Formula & Theory & Remark & Result \\
\hline
Tl3Lu on top of a-HfSiO4 & r2SCAN meta-GGA & a learned potential made the glass & work function of the parted electrode 3.479 eV; unrelaxed work of separation 0.903 J/m² \\
crystalline Hf3MoN4 on top of a-HfO2, with 2 O/nm² at the interface & r2SCAN meta-GGA & a learned potential made the glass & work function of the parted electrode 5.077 eV; unrelaxed work of separation 4.731 J/m² \\
CoPt on top of a-ZrO2 & r2SCAN meta-GGA & a learned potential made the glass & work function of the parted electrode 4.819 eV; unrelaxed work of separation 1.580 J/m² \\
Bi3Pd on top of a-Al2O3 & r2SCAN meta-GGA & a learned potential made the glass & work function of the parted electrode 4.030 eV; unrelaxed work of separation 0.163 J/m² \\
NbZn on top of a-ZrO2 & r2SCAN meta-GGA & a learned potential made the glass & work function of the parted electrode 3.999 eV; unrelaxed work of separation 1.649 J/m² \\
largely disordered MoSr on top of a-Al2O3, with 4.5 O/nm² at the interface & r2SCAN meta-GGA & a learned potential made the glass & work function of the parted electrode 2.813 eV \\
CoPt on amorphous Al2O3 & r2SCAN meta-GGA & a learned potential made the glass & work function of the parted electrode 4.787 eV; unrelaxed work of separation 1.438 J/m² \\
crystalline AuIr on amorphous HfO2 with 4.5 O/nm² between them & r2SCAN meta-GGA & a learned potential made the glass & work function of the parted electrode 6.237 eV; unrelaxed work of separation 2.035 J/m² \\
crystalline NbScN2 on amorphous Al2O3 & r2SCAN meta-GGA & a learned potential made the glass & work function of the parted electrode 2.420 eV; unrelaxed work of separation 1.577 J/m² \\
crystalline Nb3Al on top of a-ZrO2, with 4.5 O/nm² at the interface & r2SCAN meta-GGA & a learned potential made the glass & work function of the parted electrode 4.688 eV; unrelaxed work of separation 3.113 J/m² \\
crystalline NbWC2 on amorphous HfO2 with 7 O/nm² between them & r2SCAN meta-GGA & a learned potential made the glass & work function of the parted electrode 5.450 eV \\
largely disordered LaTa on top of a-Al2O3, with 2 O/nm² at the interface & r2SCAN meta-GGA & a learned potential made the glass & work function of the parted electrode 2.710 eV; unrelaxed work of separation 3.852 J/m² \\
largely disordered La on top of a-HfSiO4, with 4.5 O/nm² at the interface & r2SCAN meta-GGA & a learned potential made the glass & work function of the parted electrode 2.707 eV \\
largely disordered RuZr on amorphous Al2O3 with 2 O/nm² between them & r2SCAN meta-GGA & a learned potential made the glass & work function of the parted electrode 3.472 eV; unrelaxed work of separation 3.623 J/m² \\
largely disordered Tc3Ba on amorphous ZrO2 with 7 O/nm² between them & r2SCAN meta-GGA & a learned potential made the glass & work function of the parted electrode 2.601 eV \\
crystalline Nb3ZrC4 on top of a-ZrO2, with 2 O/nm² at the interface & r2SCAN meta-GGA & a learned potential made the glass & work function of the parted electrode 4.777 eV; unrelaxed work of separation 3.777 J/m² \\
AgTc on top of a-HfO2 & r2SCAN meta-GGA & a learned potential made the glass & work function of the parted electrode 4.124 eV; unrelaxed work of separation 0.693 J/m² \\
crystalline Ir3Hf on top of a-ZrO2, with 2 O/nm² at the interface & r2SCAN meta-GGA & a learned potential made the glass & work function of the parted electrode 4.786 eV; unrelaxed work of separation 3.839 J/m² \\
crystalline Ta3WN4 on top of a-Al2O3 & r2SCAN meta-GGA & a learned potential made the glass & work function of the parted electrode 4.882 eV; unrelaxed work of separation 1.260 J/m² \\
crystalline Tc3Ru on amorphous ZrO2 with 7 O/nm² between them & r2SCAN meta-GGA & a learned potential made the glass & work function of the parted electrode 5.940 eV; unrelaxed work of separation 2.137 J/m² \\
largely disordered PtTi on top of a-HfO2, with 2 O/nm² at the interface & r2SCAN meta-GGA & a learned potential made the glass & work function of the parted electrode 4.257 eV; unrelaxed work of separation 4.711 J/m² \\
crystalline AgW on amorphous Al2O3 & r2SCAN meta-GGA & a learned potential made the glass & work function of the parted electrode 4.038 eV; unrelaxed work of separation 1.834 J/m² \\
largely disordered Hf3Pt on top of a-Al2O3 & r2SCAN meta-GGA & a learned potential made the glass & work function of the parted electrode 3.655 eV; unrelaxed work of separation 4.198 J/m² \\
crystalline Cu3Ir on top of a-Al2O3, with 7 O/nm² at the interface & r2SCAN meta-GGA & a learned potential made the glass & work function of the parted electrode 5.692 eV; unrelaxed work of separation 2.088 J/m² \\
Ta3Zn on amorphous HfO2 & r2SCAN meta-GGA & a learned potential made the glass & work function of the parted electrode 4.051 eV; unrelaxed work of separation 2.346 J/m² \\
Co3Pt on top of a-ZrO2 & r2SCAN meta-GGA & a learned potential made the glass & work function of the parted electrode 4.524 eV; unrelaxed work of separation 1.760 J/m² \\
crystalline IrRu on amorphous ZrO2 & r2SCAN meta-GGA & a learned potential made the glass & work function of the parted electrode 5.312 eV; unrelaxed work of separation 1.420 J/m² \\
largely disordered BeW on amorphous HfO2 & r2SCAN meta-GGA & a learned potential made the glass & work function of the parted electrode 4.138 eV; unrelaxed work of separation 2.884 J/m² \\
crystalline Rh3Pt on top of a-HfO2, with 7 O/nm² at the interface & r2SCAN meta-GGA & a learned potential made the glass & work function of the parted electrode 6.338 eV; unrelaxed work of separation 1.628 J/m² \\
crystalline Ti3WN4 on top of a-HfO2 & r2SCAN meta-GGA & a learned potential made the glass & work function of the parted electrode 3.051 eV; unrelaxed work of separation 1.862 J/m² \\
crystalline Ru3Nb on top of a-ZrO2, with 4.5 O/nm² at the interface & r2SCAN meta-GGA & a learned potential made the glass & work function of the parted electrode 5.197 eV; unrelaxed work of separation 3.182 J/m² \\
crystalline Ag on top of a-Al2O3, with 7 O/nm² at the interface & r2SCAN meta-GGA & a learned potential made the glass & work function of the parted electrode 4.930 eV; unrelaxed work of separation 2.907 J/m² \\